Computed values

Q: What does r2SCAN+rVV10 give for the reaction Si-O + HCl → Si-Cl + H-O of one molecule with one Si-O bond in fluorinated silicate glass (SiOF) containing 7 at.% F (Si$_{36}$F$_8$O$_{68}$ cell) (one site chosen for a low-lying TS, d(Si–O) = 1.63 Å, ∠Si–O–Si = 132°, 4 O on the attacked Si, 2 Si on the leaving O) (remark: this method missed its lab check on reaction energies; the glass is a bond-switching model)?
A: The reaction free energy (25 °C, 1 bar of each gas) is 1.29 eV, the reaction free energy (400 °C, 1 bar of each gas) is 1.86 eV and the reaction free energy (900 °C, 1 bar of each gas) is 2.58 eV.

Q: What does r2SCAN on HSE06 geometries give for the point defect C$_\text{O}$ in rutile stannic oxide (P4$_2$/mnm) (charge -1, spin 1/2, about C2v symmetry, nucleus: O with 3 Sn at 1.99 to 2.12 Å, 2.72 Å from the atom with the most spin) (remark: in a test radical the isotropic part was over 25% off the all-electron value)?
A: The Fermi contact hyperfine coupling a$_{iso}$ of ¹⁷O is 7.88 MHz and the ¹⁷O dipolar hyperfine coupling T (A∥ = a$_{iso}$ + 2T) is -1.57 MHz.

Q: What does HSE06-D3(BJ)//r2SCAN+rVV10 give for the reaction O-Zr(NEtMe)3* + NH3 → O-Zr(NH2)(NEtMe)2* + HNEtMe (co-reactant's ligand exchange; following O-H* + Zr(NEtMe)4 → O-Zr(NEtMe)3* + HNEtMe; the grafted Zr is bonded to one O and one OH of the surface) on α-cristobalite SiO2(101) with 4.9 single silanols per nm² (1.63 nm² cell) (remark: r2SCAN+rVV10 missed its lab check on barriers; a lower path may exist)?
A: The energy barrier measured from the adsorbed state is 0.56 eV, the apparent activation energy (TS relative to the separated reactants) is -0.20 eV, the ΔE‡_rev (referenced to an intermediate) is 0.30 eV and the overall kinetic barrier for reaction and desorption (largest cumulative climb between any state and a later one) is 1.21 eV.

Task: estimate the ωB97M-V//ωB97X-D3(BJ) result for gaseous ZnMe(NHtBu) (name: (tert-butylamido)(methyl)zinc).
Answer: energy of the relaxed cation relative to the cation at the neutral geometry -0.21 eV